r2SCAN+rVV10 gives Sr2Sn2As2P [#12] an interband contribution to ε2 at 3 eV of 13 and an interband contribution to ε2 at 5 eV of 7.5.